Computed values

| Formula | Space group | System | Method | Ionization energy [eV] |
|---|---|---|---|---|
| α-MnSO4 | - | (110) face, outermost layer half a layer of Mn, subsurface O, from the bulk band edges | r²SCAN+U | 6.52 |
| GaInCu2S4 | I-4, no. 82 | (110) face, outermost layer S, subsurface CuGa, from the bulk band edges | HSE06 | 5.98 |
| C4H6ClCuN10 | P2/c, no. 13 | (100) face, outermost layer H, subsurface N, from the bulk band edges | r²SCAN+rVV10 | 5.21 |
| VAgTeO5 | P2_1/c, no. 14 | (001) face, outermost layer 2 O, subsurface V, from the bulk band edges | HSE06 | 7.57 |
| Al6Sr2O11 | Pnnm, no. 58 | (001) face, outermost layer AlO2 (out of AlO4), subsurface Sr4Al2O6, from the bulk band edges | r2SCAN | 5.95 |
| ZnCaSrSbAs | Cmc2_1, no. 36 | (010) face, outermost layer Sr, subsurface As, from the bulk band edges | r²SCAN+rVV10 | 1.90 |
| In2Sr5P6 | Pbam, no. 55 | (100) face, outermost layer P, subsurface Sr, from the bulk band edges | HSE06 | 3.80 |
| KSi2P3 | C2/c | (11-1) surface, ending in 2 P over Si and 2 P, from the bulk band edges | HSE06 | 4.95 |
| YP3O9 | P2_1/m, no. 11 | (10-1) face, outermost layer 2 O, subsurface 2 O, from the bulk band edges | HSE06 | 9.63 |
| GdK3As2S8 | C2/c, no. 15 | (010) face, outermost layer half a layer of K, subsurface KS2, from the bulk band edges | HSE06 | 5.20 |
| Al2FeO4 | I4_1/amd, no. 141 | (110) face, outermost layer half a layer of Fe, subsurface 2 O, from the bulk band edges | r²SCAN+U | 4.20 |
| MnAgPO4 | P-1, no. 2 | (001) face, outermost layer O, subsurface P, from the bulk band edges | r²SCAN+U | 6.57 |
| SnGa4Sb2Se | I-42m, no. 121 | (110) face, outermost layer half a layer of Ga2Sb2, subsurface Ga2SnSe, from the bulk band edges | r²SCAN+rVV10 | 4.89 |
| AgBaTeF | P4/nmm, no. 129 | (100) face, outermost layer AgBaTeF, subsurface AgBaTeF, from the bulk band edges | r²SCAN+rVV10 | 3.91 |
| Al7GaO12 | R-3, no. 148 | (01-12) face, outermost layer half a layer of O, subsurface 4 O and 4 Al, from the bulk band edges | r2SCAN | 8.93 |
| Na2CsBO3 | Pmmn, no. 59 | (110) face, outermost layer half a layer of Cs, subsurface Na, from the bulk band edges | r2SCAN | 2.87 |